Task: estimate the RPBE result for a single W adatom on W(110) with a 3:1 W:Zr mixed surface layer (remark: not checked against measurements; the added element's arrangement is assumed).
Answer: hopping diffusion barrier in the easiest direction 2.352 eV

Task: estimate the r²SCAN+rVV10 result for a Mn adatom on Au(100) (remark: this method missed its lab check on barriers).
Answer: hopping diffusion barrier in the easiest direction 0.747 eV and barrier for exchange with a surface atom 0.228 eV